First-principles data

| formula | space group | method | remark | Mg2BiSbN4–Zn2BiSbN4 mixing energy (I-4m2 endmembers as reference) [meV per atom] |
|---|---|---|---|---|
| MgZnBiSbN4 | I-4m2 | revPBE | doubtful: the cell and its end members may not have kept one structure | -3.316 |